First-principles data

Within DFT (LDA), perovskite BaZrO3:Ca (2 Ca_Ba per 8 f.u.) (one quasi-random cell, stress-free, space group Pmm2, pseudocubic axes a ≤ b ≤ c) (remark: not checked against measurements) is found to have a lattice constant a of 4.098 Å, a lattice constant b of 4.105 Å, a lattice constant c of 4.118 Å and a volume per formula unit of 69.28 Å³.
polar orthorhombic (Pca21) HfO2 with Ca on 3.12% of the cation sites, compensating vacancies on 1.56% of the O sites and uncompensated vacancies on 1.56% of the O sites (stress-free, one quasi-random Hf31CaO62 cell) was studied in DFT-PBEsol (remark: not checked against measurements), where its lattice constant a equals 5.228 Å, its lattice constant b equals 5.016 Å and its lattice constant c equals 5.055 Å.
Within DFT (LDA), layered hexagonal (held flat) AlN with Mg on 16.7% of the cation sites and Ta on 8.33% of the cation sites (clamped to the wurtzite phase's (0001) plane at -1% biaxial strain, one quasi-random Al36Mg8Ta4N48 cell) (remark: not checked against measurements) is found to have a lattice constant a of 3.132 Å and a lattice constant c of 4.426 Å.
Within DFT-PBEsol, LaAlO3 with the perovskite structure ((001) film at +1% biaxial strain, space group Imma, pseudocubic axes a ≤ b) (remark: not checked against measurements) is found to have a lattice constant a of 3.817 Å, a lattice constant b of 3.817 Å, a lattice constant c of 3.745 Å, a volume per formula unit of 54.57 Å³ and a mean bond angle at the anions that join octahedra of 167.5 degrees.
Within r²SCAN+rVV10, Zn0.67Mg0.33O (wurtzite), Ce content 2.08% of cation sites, compensating cation vacancies 2.08% of cation sites (stress-free, one quasi-random Zn30Mg16CeO48 cell) (remark: not checked against measurements) is found to have a lattice constant a of 3.235 Å and a lattice constant c of 5.184 Å.
Within r²SCAN+rVV10, AlN (wurtzite), Si content 6.25% of cation sites, compensating cation vacancies 2.08% of cation sites ((0001) film at -2% biaxial strain, one quasi-random Al44Si3N48 cell) (remark: not checked against measurements) is found to have a lattice constant a of 3.033 Å and a lattice constant c of 5.018 Å.
Within r²SCAN+rVV10, wurtzite GaN doped with 33.3% Sb on the cation sites (stress-free, one quasi-random Ga32Sb16N48 cell) (remark: not checked against measurements) is found to have a lattice constant a of 3.292 Å and a lattice constant c of 5.587 Å.
Within DFT (LDA), wurtzite GaN with Mg on 8.33% of the cation sites and Ge on 8.33% of the cation sites (stress-free, one quasi-random Ga40Mg4Ge4N48 cell) (remark: not checked against measurements) is found to have a lattice constant a of 3.163 Å and a lattice constant c of 5.150 Å.
Within DFT (LDA), the anatase polymorph of TiO2 with 1 O-site vacancy and substitution of 1 Ti by Pb per 16 formula units (lowest arrangement found, stress-free, space group Pm, the ideal anatase cell's axes a ≤ b) (remark: not checked against measurements) is found to have a lattice constant a of 3.733 Å, a lattice constant b of 3.754 Å, a lattice constant c of 9.583 Å, a volume per formula unit of 33.57 Å³ and a largest deviation of a cell angle from 90° of 0.9 degrees.
Within r²SCAN+rVV10, h-BN-like GaN with 4.17% B substitution on the cation sublattice, layers constrained to be planar (clamped to the wurtzite phase's (0001) plane at -1% biaxial strain, one quasi-random Ga46B2N48 cell) (remark: not checked against measurements) is found to have a lattice constant a of 3.119 Å and a lattice constant c of 5.263 Å.
Within DFT-PBEsol, perovskite SrTiO3:Zr (1 Zr_Ti per 4 f.u.) ((110) film at +2% biaxial strain, space group P1, pseudocubic axes a ≤ b) (remark: not checked against measurements; for one orientation of the dopants) is found to have a lattice constant a of 3.953 Å, a lattice constant b of 3.961 Å, a lattice constant c of 4.026 Å, a volume per formula unit of 63.00 Å³, a mean bond angle at the anions that join octahedra of 165.9 degrees and a largest deviation of a cell angle from 90° of 2.0 degrees.
a TiO2/HfO2 superlattice (rutile phase, (101) stacking) (1 and 1 cation planes in turn, stress-free, space group Pc, the ideal rutile cell's axes) was studied in DFT (LDA) (remark: not checked against measurements), where its lattice constant a equals 4.657 Å, its lattice constant b equals 4.696 Å, its lattice constant c equals 3.066 Å, its volume per formula unit equals 33.52 Å³ and its largest deviation of a cell angle from 90° equals 0.3 degrees.